Calculated properties

hexagonal SiC (4H, P6₃mc) containing 7.6×10²⁰ Ti atoms/cm³ in place of 1.56% of the C atoms (dopants: neutral and periodic, site: quasi-cubic, neighbors: 4 Si, lattice: undoped r2SCAN, site symmetry: m, SOC: off) was studied in LAK on r²SCAN geometries (remark: not checked against measurements), where its calculated mean energy of the lowest Ti d level in the gap (above the valence band edge) equals 1.13 eV, its calculated bottom of the lowest Ti d level in the gap (above the valence band edge) equals 1.00 eV, its calculated top of the lowest Ti d level in the gap (above the valence band edge) equals 1.27 eV, its filling of the lowest Ti d level in the gap equals 100 % and its share on Ti of the lowest Ti d level in the gap equals 45 %.